Computed values

Compound  Space group  Case  Functional  Remark  Result  lab value
cubic V(110) surface  Im-3m  8.4 Å thick layer  PBEsol  -  work function 4.90 eV  V (Im-3m): work function 4.3 eV (bulk)
ScNbInC  P63mc  -  SevenNet-0 (machine-learned potential)  -  elastic constant C44 34.17 GPa; Poisson's ratio (Hill average) 0.354; longitudinal speed of sound in a polycrystal 5.189 km/s; transverse speed of sound in a polycrystal 2.469 km/s; elastic Debye temperature 321.5 K  -
tetragonal tungsten germanide WGe2(001) surface  I4/mmm  4.1 Å thick layer  rVV10  doubtful: it includes the strain energy of another functional's geometry  surface energy 1.40 J/m2  -
monoclinic ZrO2  P21/c  N substituting for O (4-fold site), 1 in 16  PBE  -  lattice constant a 5.160 Å; lattice constant b 5.287 Å; lattice constant c 5.405 Å; mean distance from the doped site to its 4 nearest neighbours 2.251 Å; change in volume per atom 0.629 %  -
orthorhombic intermetallic WMo2(010) surface  Cmmm  19.8 Å thick layer  PBEsol  -  work function 4.96 eV  -
orthorhombic ordered Hf0.75Zr0.25O2  Pmm2  neutral H at an interstitial site (H_i), 24-atom cell, chemical potentials of the pure elements  PBE  doubtful: it includes the strain energy of another functional's geometry  defect formation energy 3.02 eV  -
orthorhombic InOCl  Pmmn  2D sheet, 2 layers thick  PBE+D3  -  electron affinity 5.22 eV  -
orthorhombic strontium copper oxide SrCu2O3(100) surface  Pmmn  7.9 Å thick layer  PBEsol  -  surface energy 0.89 J/m2  -
WC-type NbN  P-6m2  (11-20) surface, 8.8 Å film  PBEsol  -  surface energy 3.22 J/m2  -
orthorhombic YScAl2Ga2N6  Pmm2  -  PBE  -  hole mass (harmonic mean over directions) 0.483 m_e  -
rhombohedral aluminum sulfide Al2S3  R-3c  neutral S-on-Al antisite (S_Al), simulation box of 30 atoms  PBEsol  -  net spin moment of the cell 1 μB; largest spin moment on one atom 0.224 μB  -
orthorhombic zirconium arsenide ZrAs2(001) surface  Pnma  4.5 Å thick layer  PET-OMat-S (machine-learned potential)  -  surface energy 0.93 J/m2  -